First-principles data

| Formula | Space group | Method | Result |
|---|---|---|---|
| orthorhombic MoTiGe4 | Cmmm | r2SCAN | mean Bader basin volume (Ti) 10.2 Å³; mean Bader basin volume (Mo) 15.8 Å³; mean Bader basin volume (Ge) 16.6 Å³ |
| monoclinic UAgK2Cl8 | P2/m | r2SCAN+U | mean Bader basin volume (K) 22.5 Å³; mean Bader basin volume (Ag) 26.6 Å³; mean Bader basin volume (U) 17.4 Å³; mean Bader basin volume (Cl) 35.6 Å³ |
| trigonal TlRb3Te2O8 | P-3m1 | r2SCAN | mean Bader basin volume (Rb) 27.4 Å³; mean Bader basin volume (Tl) 26.8 Å³; mean Bader basin volume (Te) 13.2 Å³; mean Bader basin volume (O) 19.7 Å³ |
| monoclinic plutonium(IV) chloride | P2/c | r2SCAN+rVV10 | mean Bader basin volume (Pu) 18.3 Å³; mean Bader basin volume (Cl) 32.5 Å³ |
| hexagonal InZnNd | P63/mmc | r2SCAN | mean Bader basin volume (Nd) 22.4 Å³; mean Bader basin volume (Zn) 21.3 Å³; mean Bader basin volume (In) 29.6 Å³ |
| monoclinic MnAcTlSe3 | P21/m | r2SCAN+rVV10 | mean Bader basin volume (Tl) 31.6 Å³; mean Bader basin volume (Mn) 14.5 Å³; mean Bader basin volume (Ac) 26.2 Å³; mean Bader basin volume (Se) 37.4 Å³ |
| orthorhombic In4Pd2CaSr | Amm2 | r2SCAN | mean Bader basin volume (Sr) 19.2 Å³; mean Bader basin volume (Ca) 15.0 Å³; mean Bader basin volume (Pd) 24.6 Å³; mean Bader basin volume (In) 26.4 Å³ |
| rhombohedral EuPb2I6 | R-3m | r2SCAN+rVV10 | mean Bader basin volume (Pb) 26.9 Å³; mean Bader basin volume (Eu) 21.9 Å³; mean Bader basin volume (I) 50.9 Å³ |
| monoclinic HgCu2I3Br | Cm | r2SCAN+rVV10 | mean Bader basin volume (Cu) 16.3 Å³; mean Bader basin volume (Hg) 27.4 Å³; mean Bader basin volume (I) 40.4 Å³; mean Bader basin volume (Br) 33.8 Å³ |
| cubic RuHfTe | F-43m | r2SCAN | mean Bader basin volume (Hf) 14.9 Å³; mean Bader basin volume (Ru) 20.6 Å³; mean Bader basin volume (Te) 25.8 Å³ |
| cubic Hf3PSe3 | I4132 | r2SCAN | mean Bader basin volume (Hf) 13.5 Å³; mean Bader basin volume (P) 22.4 Å³; mean Bader basin volume (Se) 28.6 Å³ |
| K2TiSi3O9 | P63/m | r2SCAN | mean Bader basin volume (K) 19.8 Å³; mean Bader basin volume (Ti) 6.7 Å³; mean Bader basin volume (Si) 2.8 Å³; mean Bader basin volume (O) 15.9 Å³ |
| monoclinic MnAgS2 | Cm | r2SCAN | mean Bader basin volume (Ag) 20.9 Å³; mean Bader basin volume (Mn) 10.0 Å³; mean Bader basin volume (S) 22.0 Å³ |
| GdBi2O4At | P4/mmm | r2SCAN | mean Bader basin volume (Gd) 14.1 Å³; mean Bader basin volume (Bi) 20.9 Å³; mean Bader basin volume (O) 13.8 Å³; mean Bader basin volume (At) 43.0 Å³ |
| hexagonal Co3Si | P63/mmc | r2SCAN | mean Bader basin volume (Co) 10.4 Å³; mean Bader basin volume (Si) 11.2 Å³ |
| hexagonal Pd2MgSb | P63/mmc | r2SCAN | mean Bader basin volume (Mg) 6.1 Å³; mean Bader basin volume (Pd) 20.6 Å³; mean Bader basin volume (Sb) 24.5 Å³ |
| monoclinic HgCuRb2Br6 | P21/c | r2SCAN+U+rVV10 | mean Bader basin volume (Rb) 29.5 Å³; mean Bader basin volume (Cu) 12.4 Å³; mean Bader basin volume (Hg) 22.1 Å³; mean Bader basin volume (Br) 36.7 Å³ |
| Ni3PdGa3Al | R3 | r2SCAN | mean Bader basin volume (Ni) 13.9 Å³; mean Bader basin volume (Pd) 17.4 Å³; mean Bader basin volume (Ga) 12.3 Å³; mean Bader basin volume (Al) 6.6 Å³ |
| trigonal Ir2RhO6 | P321 | r2SCAN | mean Bader basin volume (Rh) 10.8 Å³; mean Bader basin volume (Ir) 11.9 Å³; mean Bader basin volume (O) 9.8 Å³ |
| tetragonal Ga5PtRu4 | P4/mmm | r2SCAN | mean Bader basin volume (Ru) 16.2 Å³; mean Bader basin volume (Pt) 18.6 Å³; mean Bader basin volume (Ga) 10.7 Å³ |
| orthorhombic SnBeCs2Te4 | Fddd | r2SCAN+rVV10 | mean Bader basin volume (Cs) 41.7 Å³; mean Bader basin volume (Be) 3.3 Å³; mean Bader basin volume (Sn) 24.5 Å³; mean Bader basin volume (Te) 52.9 Å³ |
| teschemacherite (NH4HCO3) | - | r2SCAN+rVV10 | mean Bader basin volume (C) 3.2 Å³; mean Bader basin volume (H) 2.3 Å³; mean Bader basin volume (O) 16.3 Å³; mean Bader basin volume (N) 15.5 Å³ |
| tetragonal Rh2MnZr3 | P4/mmm | r2SCAN | mean Bader basin volume (Zr) 14.8 Å³; mean Bader basin volume (Mn) 19.5 Å³; mean Bader basin volume (Rh) 22.0 Å³ |
| Ba2In2O5 | Pmm2 | r2SCAN | mean Bader basin volume (Ba) 23.8 Å³; mean Bader basin volume (In) 13.9 Å³; mean Bader basin volume (O) 14.8 Å³ |
| monoclinic VNaCl3 | C2/c | r2SCAN+U | mean Bader basin volume (Na) 9.3 Å³; mean Bader basin volume (V) 11.6 Å³; mean Bader basin volume (Cl) 31.0 Å³ |
| Ca3Co2Cu2P4 | P-3m1 | r2SCAN | mean Bader basin volume (Ca) 13.1 Å³; mean Bader basin volume (Co) 13.5 Å³; mean Bader basin volume (Cu) 15.7 Å³; mean Bader basin volume (P) 23.2 Å³ |
| monoclinic C4H14MgN2O10P2 | P21 | r2SCAN+rVV10 | mean Bader basin volume (N) 12.1 Å³; mean Bader basin volume (H) 4.1 Å³; mean Bader basin volume (Mg) 4.6 Å³; mean Bader basin volume (C) 6.0 Å³; mean Bader basin volume (P) 3.7 Å³; mean Bader basin volume (O) 16.3 Å³ |
| triclinic C8H10Cl6Mo2O5S | P-1 | r2SCAN+rVV10 | mean Bader basin volume (Mo) 11.1 Å³; mean Bader basin volume (H) 6.3 Å³; mean Bader basin volume (C) 10.4 Å³; mean Bader basin volume (O) 15.7 Å³; mean Bader basin volume (S) 5.4 Å³; mean Bader basin volume (Cl) 30.0 Å³ |
| monoclinic Al9Pd3Sr2 | C2/c | r2SCAN | mean Bader basin volume (Sr) 17.4 Å³; mean Bader basin volume (Pd) 31.3 Å³; mean Bader basin volume (Al) 13.7 Å³ |
| rhombohedral lithium hexafluoroaurate | R-3 | r2SCAN | mean Bader basin volume (Li) 3.0 Å³; mean Bader basin volume (Au) 11.2 Å³; mean Bader basin volume (F) 13.8 Å³ |
| cubic SnNiCoZr | F-43m | r2SCAN | mean Bader basin volume (Zr) 13.5 Å³; mean Bader basin volume (Co) 14.7 Å³; mean Bader basin volume (Ni) 14.7 Å³; mean Bader basin volume (Sn) 19.2 Å³ |
| L11 PtAg | R-3m | r2SCAN | mean Bader basin volume (Pt) 17.4 Å³; mean Bader basin volume (Ag) 14.7 Å³ |